DFT results

| crystal | symmetry | system | method | distance between the Ge-Ge neighbours that the load stretches most (at 17.5% shear strain) [Å] | distance between the Ge-Ge neighbours that the load stretches most (at 21% shear strain) [Å] | distance between the Ge-Ge neighbours that the load stretches most (at 24.5% shear strain) [Å] | distance between the Ge-Ge neighbours that the load stretches most (at 26% shear strain) [Å] | distance between the Ge-Ge neighbours that the load stretches most (at 28% shear strain) [Å] | distance between the Ge-Ge neighbours that the load stretches most (at 31.5% shear strain) [Å] |
|---|---|---|---|---|---|---|---|---|---|
| Ge | Fd-3m, cubic | periodically ordered alloy containing 1 B_Ge per 16 Ge lattice sites, charge-neutral Ge15B cell with F-43m symmetry, sheared on the (111) plane in the [11-2] direction, remaining stresses relaxed to zero | r²SCAN | 2.559 | 2.580 | 2.606 | 2.619 | 2.637 | 2.673 |